When Hf2NbC3 (#164) is calculated with r2SCAN meta-GGA, the cell length a is 3.237 angstrom and the c-axis length is 7.933 angstrom.
We ran N12 on the neutral point defect V_{Ag} (next to 8 Ag and 4 Al) in Ag3Al (#15) (Ag-rich limit, 32-atom supercell) (remark: doubtful: it includes the strain energy of another functional's geometry) and found that its formation enthalpy is 1.07 eV.
When a two-dimensional crystal of ZrTeS4 (#12) (1-layer) is calculated with r2SCAN+D3(BJ), the ΔHf is -0.86 eV per atom.
We ran r2SCAN meta-GGA on FeCoPtNi (#119) and found that its ΔHf is -0.17 eV per atom.